DFT results

When Rh Σ5 (001) twist GB (fcc) with Ge (most stable site, one solute atom per 0.72 nm²) is calculated with DFT (r2SCAN), the shortest Ge-Rh distance from the solute is 2.41 Å, the Bader charge of the Ge solute is 0.46 e and the Voronoi volume of the Ge solute is 14.2 Å³.